DFT results

Crystal & Symmetry & System & Theory & Result & measured \\
\hline
Ga4TeSeS2 & P3m1 & +1.6% biaxial strain in (0001), no Poisson relaxation & PBE+D3(BJ) & lowest optical phonon frequency at Γ (imaginary shown as negative) 19.90 cm⁻¹ & - \\
sodium bismuth sulfide & R-3m & under biaxial strain of -1.5% in the (0001) plane & PET-OMAD-S (machine-learned potential) & lowest optical phonon frequency at Γ (imaginary shown as negative) 97.05 cm⁻¹ & - \\
w-boron nitride & - & uniaxial [0001] strain of +3%, laterally clamped & PBEsol+D3(BJ) & lowest optical phonon frequency at Γ (imaginary shown as negative) 464.7 cm⁻¹; average ε∞ 4.689 & unstrained BN (cubic): electronic permittivity = 4.5 (polycrystal, 298 K, hot-pressed compact of crystallites, infrared reflectivity oscillator analysis) \\
Cu2CN2 & I4/mmm & - & WC & lowest optical phonon frequency at Γ (imaginary shown as negative) 37.13 cm⁻¹ & - \\
FeSeS & Pmn21 & +2.4% biaxial strain in the (100) plane & DFT-PBEsol & lowest optical phonon frequency at Γ (imaginary shown as negative) 158.3 cm⁻¹ & - \\
CoRh2 & Fm-3m & - & SevenNet-0 (machine-learned potential) & lowest optical phonon frequency at Γ (imaginary shown as negative) 151.3 cm⁻¹ & - \\
L10 NiFe & P4/mmm & +1.6% uniaxial strain along [001], other dimensions held & DFT-PBEsol & lowest optical phonon frequency at Γ (imaginary shown as negative) 202.6 cm⁻¹ & - \\
θ-TaN & P-6m2 & +2.4% biaxial strain in the (0001) plane & DFT-r2SCAN & lowest optical phonon frequency at Γ (imaginary shown as negative) 499.4 cm⁻¹ & - \\
GeSi3 & P3m1 & -2.4% biaxial strain in the (0001) plane & PET-OMat-S (machine-learned potential) & lowest optical phonon frequency at Γ (imaginary shown as negative) 87.51 cm⁻¹ & - \\
SiMoN2 & P3m1 & - & PET-OMat-S (machine-learned potential) & lowest optical phonon frequency at Γ (imaginary shown as negative) 166.7 cm⁻¹ & - \\
GeSi7 & P-43m & under biaxial strain of -3.6% in the (001) plane & DFT-PBEsol & lowest optical phonon frequency at Γ (imaginary shown as negative) 82.08 cm⁻¹ & - \\
hexagonal chromium disilicide & - & under biaxial strain of -1.5% in the (0001) plane & SevenNet-0 (machine-learned potential) & lowest optical phonon frequency at Γ (imaginary shown as negative) 114.5 cm⁻¹ & - \\